{"compound": "baddeleyite-type HfO₂", "system": "V_O-V_O, first O site 3-coordinate by Hf, mean 2.08 Å, second O site 3-coordinate by Hf, mean 2.08 Å, spin-only moments 1 μB (charge +3) and 0 μB (charge +2)", "method": "HISS", "remark": "the pair isn't bound at some charges; from an extrapolated curve; such barriers missed their lab check, and real ones can be far lower", "classical activation energy for electron capture at charge +3, from the CC diagram [eV]": 0.68}